1. Ag6AlSn (P4/mmm): r²SCAN density of states at the Fermi level with spin-orbit coupling 0.29 per eV per atom
2. Sn₃Nb₁₂Ge (Pmmm, No. 47): r²SCAN density of states at the Fermi level with spin-orbit coupling 1.36 per eV per atom
3. Ba2Au3Ge5 (Ibam): r²SCAN density of states at the Fermi level with spin-orbit coupling 0.32 per eV per atom
4. AuCuCa₂N (P2₁/m, No. 11): r²SCAN density of states at the Fermi level with spin-orbit coupling 0.50 per eV per atom
5. AlZr₅Sb₃ (P6₃/mcm, No. 193): r²SCAN density of states at the Fermi level with spin-orbit coupling 0.43 per eV per atom
6. Pu₂ThN₄ (Cmcm, No. 63): r²SCAN density of states at the Fermi level with spin-orbit coupling 0.19 per eV per atom
7. Nb2RhIr9 (P4/mmm): r²SCAN density of states at the Fermi level with spin-orbit coupling 0.66 per eV per atom, cohesion energy calculated with SO coupling 6.71 eV/atom
8. GaZn₇Pt₄ (P1̄, No. 2): r²SCAN density of states at the Fermi level with spin-orbit coupling 0.26 per eV per atom
9. Fe₂Mn₂VTaGe₂ (P4̄m2, No. 115): r²SCAN density of states at the Fermi level with spin-orbit coupling 0.56 per eV per atom
10. U₂MnO₂Se₃ (I4/mmm, No. 139): r²SCAN density of states at the Fermi level with spin-orbit coupling 0.34 per eV per atom
11. Ga₈Pt₃Ca₃ (Immm, No. 71): r²SCAN density of states at the Fermi level with spin-orbit coupling 0.31 per eV per atom
12. Ta3RuPt2 (Pmma): r²SCAN density of states at the Fermi level with spin-orbit coupling 0.83 per eV per atom, cohesion energy calculated with SO coupling 7.02 eV/atom